DFT results

Calculations on a film, in (001) orientation, of CoIrSi₂ (about 9 Å thick, with Pd for the outermost Ir) with PBE yield a work function φ of 4.59 eV.